Computed values

According to EAM (force field), Fe2PtNi9 (P4/mmm) has a bulk modulus of 176 GPa.